First-principles data

We ran MACE-MPA-0 (machine-learned potential) on rhombohedral CaLi4P2 [#166] (remark: without LO-TO splitting) and found that its highest optical phonon frequency at Γ is 440 1/cm.
We ran r2SCAN meta-GGA on tetragonal Ag2CuAsTe4 [#82] (-1% isotropic strain within the (110) plane) (remark: without LO-TO splitting) and found that its highest optical phonon frequency at Γ is 198 1/cm.
When Kr [P63/mmc] (at 2 GPa) is calculated with HSE06+D3 (remark: without LO-TO splitting), the highest optical phonon frequency at Γ is 84 1/cm.
When hexagonal LaRh3Al2 [#191] is calculated with GAM (remark: without LO-TO splitting), the highest optical phonon frequency at Γ is 407 1/cm.